Formula; Symmetry; System; Theory; Remark; Static relative permittivity
trigonal CdZnSSe; P3m1, No. 156; (0001) in-plane biaxial strain of -0.5%; PBE; doubtful; 10.2